First-principles data

Formula; Symmetry; Functional; Result
Y2ScInC; P4/mmm; r2SCAN meta-GGA; "plasma energy 0.79 eV; vF,rms 2.70 ×10⁵ m/s; product of resistivity and mean free path 227 ×10⁻¹⁶ Ω m²; minimum plasma frequency 0.63 eV; maximum Drude plasma frequency 1.03 eV; resistivity × MFP along the best axis 142 ×10⁻¹⁶ Ω m²"
CaZn2In2; I4/mmm; r2SCAN meta-GGA; "plasma energy 6.31 eV; vF,rms 9.83 ×10⁵ m/s; product of resistivity and mean free path 12.4 ×10⁻¹⁶ Ω m²; minimum plasma frequency 5.86 eV; maximum Drude plasma frequency 6.52 eV; resistivity × MFP along the best axis 12.0 ×10⁻¹⁶ Ω m²"
La6Au5In; Immm; r2SCAN meta-GGA; "plasma energy 3.66 eV; vF,rms 4.40 ×10⁵ m/s; product of resistivity and mean free path 17.6 ×10⁻¹⁶ Ω m²; minimum plasma frequency 3.40 eV; maximum Drude plasma frequency 3.95 eV; resistivity × MFP along the best axis 14.9 ×10⁻¹⁶ Ω m²"
BiIn₂Te₃; No. 71; r²SCAN+rVV10; "plasma energy 4.30 eV; vF,rms 6.76 ×10⁵ m/s; product of resistivity and mean free path 19.9 ×10⁻¹⁶ Ω m²; minimum plasma frequency 3.95 eV; maximum Drude plasma frequency 4.78 eV; resistivity × MFP along the best axis 17.0 ×10⁻¹⁶ Ω m²"
Sc₃PdPtIn₃; No. 174; r2SCAN meta-GGA; "plasma energy 3.80 eV; vF,rms 4.42 ×10⁵ m/s; product of resistivity and mean free path 16.8 ×10⁻¹⁶ Ω m²; minimum plasma frequency 2.92 eV; maximum Drude plasma frequency 5.13 eV; resistivity × MFP along the best axis 9.84 ×10⁻¹⁶ Ω m²"
BaMnPdAs2; I-4m2; r2SCAN meta-GGA; "plasma energy 2.86 eV; vF,rms 3.94 ×10⁵ m/s; product of resistivity and mean free path 25.3 ×10⁻¹⁶ Ω m²; minimum plasma frequency 1.01 eV; maximum Drude plasma frequency 3.43 eV; resistivity × MFP along the best axis 17.8 ×10⁻¹⁶ Ω m²"
TiTaRh; No. 12; r2SCAN meta-GGA; "plasma energy 4.69 eV; vF,rms 4.56 ×10⁵ m/s; product of resistivity and mean free path 11.1 ×10⁻¹⁶ Ω m²; minimum plasma frequency 3.87 eV; maximum Drude plasma frequency 5.46 eV; resistivity × MFP along the best axis 8.22 ×10⁻¹⁶ Ω m²"
Sc₂Pt₂Zn₃; No. 12; r2SCAN meta-GGA; "plasma energy 4.31 eV; vF,rms 4.98 ×10⁵ m/s; product of resistivity and mean free path 14.2 ×10⁻¹⁶ Ω m²; minimum plasma frequency 3.40 eV; maximum Drude plasma frequency 5.11 eV; resistivity × MFP along the best axis 10.8 ×10⁻¹⁶ Ω m²"
Hf₂Ni₃P₃; No. 62; r2SCAN meta-GGA; "plasma energy 2.40 eV; vF,rms 2.70 ×10⁵ m/s; product of resistivity and mean free path 24.7 ×10⁻¹⁶ Ω m²; minimum plasma frequency 2.15 eV; maximum Drude plasma frequency 2.70 eV; resistivity × MFP along the best axis 19.8 ×10⁻¹⁶ Ω m²"
ZnAl4; R-3m; r2SCAN meta-GGA; "plasma energy 10.61 eV; vF,rms 14.3 ×10⁵ m/s; product of resistivity and mean free path 6.45 ×10⁻¹⁶ Ω m²; minimum plasma frequency 10.49 eV; maximum Drude plasma frequency 10.68 eV; resistivity × MFP along the best axis 6.35 ×10⁻¹⁶ Ω m²"
Ca₂In₅Ga; No. 139; r2SCAN meta-GGA; "plasma energy 7.15 eV; vF,rms 10.7 ×10⁵ m/s; product of resistivity and mean free path 10.8 ×10⁻¹⁶ Ω m²; minimum plasma frequency 7.11 eV; maximum Drude plasma frequency 7.23 eV; resistivity × MFP along the best axis 10.4 ×10⁻¹⁶ Ω m²"
Sr₂Pt₃CuGe₄; No. 115; r2SCAN meta-GGA; "plasma energy 4.64 eV; vF,rms 6.27 ×10⁵ m/s; product of resistivity and mean free path 15.0 ×10⁻¹⁶ Ω m²; minimum plasma frequency 3.19 eV; maximum Drude plasma frequency 5.22 eV; resistivity × MFP along the best axis 11.7 ×10⁻¹⁶ Ω m²"
Ca₂Pt₄P₃; No. 119; r2SCAN meta-GGA; "plasma energy 2.94 eV; vF,rms 3.02 ×10⁵ m/s; product of resistivity and mean free path 20.4 ×10⁻¹⁶ Ω m²; minimum plasma frequency 1.94 eV; maximum Drude plasma frequency 3.33 eV; resistivity × MFP along the best axis 15.9 ×10⁻¹⁶ Ω m²"
Ca₃RhN₃; No. 176; r2SCAN meta-GGA; "plasma energy 1.20 eV; vF,rms 1.24 ×10⁵ m/s; product of resistivity and mean free path 45.7 ×10⁻¹⁶ Ω m²; minimum plasma frequency 0.85 eV; maximum Drude plasma frequency 1.70 eV; resistivity × MFP along the best axis 23.0 ×10⁻¹⁶ Ω m²"
Sc₃Rh₃Ga₈; No. 71; r2SCAN meta-GGA; "plasma energy 3.09 eV; vF,rms 3.56 ×10⁵ m/s; product of resistivity and mean free path 20.3 ×10⁻¹⁶ Ω m²; minimum plasma frequency 2.52 eV; maximum Drude plasma frequency 3.34 eV; resistivity × MFP along the best axis 18.0 ×10⁻¹⁶ Ω m²"
Sc2PtAuGe2; P3m1; r2SCAN meta-GGA; "plasma energy 3.77 eV; vF,rms 5.88 ×10⁵ m/s; product of resistivity and mean free path 21.2 ×10⁻¹⁶ Ω m²; minimum plasma frequency 3.36 eV; maximum Drude plasma frequency 3.97 eV; resistivity × MFP along the best axis 19.3 ×10⁻¹⁶ Ω m²"
Rh2CuIn; P4/mmm; r2SCAN meta-GGA; "plasma energy 5.21 eV; vF,rms 4.43 ×10⁵ m/s; product of resistivity and mean free path 9.08 ×10⁻¹⁶ Ω m²; minimum plasma frequency 4.47 eV; maximum Drude plasma frequency 5.55 eV; resistivity × MFP along the best axis 7.95 ×10⁻¹⁶ Ω m²"
FeCo₁₄Zn; No. 38; r2SCAN meta-GGA; "plasma energy 5.44 eV; vF,rms 3.83 ×10⁵ m/s; product of resistivity and mean free path 10.6 ×10⁻¹⁶ Ω m²; minimum plasma frequency 5.35 eV; maximum Drude plasma frequency 5.53 eV; resistivity × MFP along the best axis 9.64 ×10⁻¹⁶ Ω m²"
Y₅Rh₂Au₂; No. 64; r2SCAN meta-GGA; "plasma energy 2.58 eV; vF,rms 2.87 ×10⁵ m/s; product of resistivity and mean free path 22.8 ×10⁻¹⁶ Ω m²; minimum plasma frequency 2.08 eV; maximum Drude plasma frequency 3.10 eV; resistivity × MFP along the best axis 17.3 ×10⁻¹⁶ Ω m²"
La₈CoIrAu₂; No. 10; r2SCAN meta-GGA; "plasma energy 2.49 eV; vF,rms 2.55 ×10⁵ m/s; product of resistivity and mean free path 22.3 ×10⁻¹⁶ Ω m²; minimum plasma frequency 2.14 eV; maximum Drude plasma frequency 2.77 eV; resistivity × MFP along the best axis 18.5 ×10⁻¹⁶ Ω m²"
ZrAu₆Zn₅; No. 65; r2SCAN meta-GGA; "plasma energy 5.21 eV; vF,rms 7.89 ×10⁵ m/s; product of resistivity and mean free path 15.0 ×10⁻¹⁶ Ω m²; minimum plasma frequency 3.97 eV; maximum Drude plasma frequency 5.74 eV; resistivity × MFP along the best axis 12.1 ×10⁻¹⁶ Ω m²"
Y₂ScZrBi₄; No. 10; r²SCAN+rVV10; "plasma energy 3.38 eV; vF,rms 6.13 ×10⁵ m/s; product of resistivity and mean free path 27.1 ×10⁻¹⁶ Ω m²; minimum plasma frequency 3.22 eV; maximum Drude plasma frequency 3.49 eV; resistivity × MFP along the best axis 25.5 ×10⁻¹⁶ Ω m²"
La2Ir3PdGa4; P-4m2; r2SCAN meta-GGA; "plasma energy 3.80 eV; vF,rms 4.32 ×10⁵ m/s; product of resistivity and mean free path 15.5 ×10⁻¹⁶ Ω m²; minimum plasma frequency 2.67 eV; maximum Drude plasma frequency 4.25 eV; resistivity × MFP along the best axis 12.4 ×10⁻¹⁶ Ω m²"
TaNbPd2; Pmmm; r2SCAN meta-GGA; "plasma energy 6.17 eV; vF,rms 5.49 ×10⁵ m/s; product of resistivity and mean free path 7.73 ×10⁻¹⁶ Ω m²; minimum plasma frequency 6.04 eV; maximum Drude plasma frequency 6.39 eV; resistivity × MFP along the best axis 7.55 ×10⁻¹⁶ Ω m²"
HoCu2Ge2; I4/mmm; r2SCAN meta-GGA; "plasma energy 4.74 eV; vF,rms 8.21 ×10⁵ m/s; product of resistivity and mean free path 18.9 ×10⁻¹⁶ Ω m²; minimum plasma frequency 4.31 eV; maximum Drude plasma frequency 4.93 eV; resistivity × MFP along the best axis 18.8 ×10⁻¹⁶ Ω m²"
LaAgIn₆; No. 123; r2SCAN meta-GGA; "plasma energy 4.04 eV; vF,rms 7.67 ×10⁵ m/s; product of resistivity and mean free path 24.8 ×10⁻¹⁶ Ω m²; minimum plasma frequency 3.15 eV; maximum Drude plasma frequency 4.42 eV; resistivity × MFP along the best axis 21.4 ×10⁻¹⁶ Ω m²"
TlCuSe₂; No. 122; r2SCAN meta-GGA; "plasma energy 0.27 eV; vF,rms 2.18 ×10⁵ m/s; minimum plasma frequency 0.23 eV; maximum Drude plasma frequency 0.28 eV"
Tl₃Mn₂VTe₆; No. 12; r²SCAN+rVV10; "plasma energy 2.30 eV; vF,rms 3.85 ×10⁵ m/s; product of resistivity and mean free path 40.2 ×10⁻¹⁶ Ω m²; minimum plasma frequency 2.14 eV; maximum Drude plasma frequency 2.53 eV; resistivity × MFP along the best axis 34.0 ×10⁻¹⁶ Ω m²"
MoNi₁₂Ga₃; No. 123; r2SCAN meta-GGA; "plasma energy 2.05 eV; vF,rms 2.04 ×10⁵ m/s; product of resistivity and mean free path 29.5 ×10⁻¹⁶ Ω m²; minimum plasma frequency 1.42 eV; maximum Drude plasma frequency 2.30 eV; resistivity × MFP along the best axis 23.0 ×10⁻¹⁶ Ω m²"
MgCu2-type BaRh₂; -; r2SCAN meta-GGA; "plasma energy 3.94 eV; vF,rms 3.86 ×10⁵ m/s; product of resistivity and mean free path 14.6 ×10⁻¹⁶ Ω m²; transport spin polarisation 32 %"
Hf₂Cd; No. 139; r2SCAN meta-GGA; "plasma energy 3.70 eV; vF,rms 4.56 ×10⁵ m/s; product of resistivity and mean free path 17.4 ×10⁻¹⁶ Ω m²; minimum plasma frequency 3.45 eV; maximum Drude plasma frequency 3.82 eV; resistivity × MFP along the best axis 15.6 ×10⁻¹⁶ Ω m²"
Y₁₀Ga₃As₃; No. 189; r2SCAN meta-GGA; "plasma energy 1.39 eV; vF,rms 2.15 ×10⁵ m/s; product of resistivity and mean free path 60.7 ×10⁻¹⁶ Ω m²; minimum plasma frequency 1.17 eV; maximum Drude plasma frequency 1.49 eV; resistivity × MFP along the best axis 58.6 ×10⁻¹⁶ Ω m²"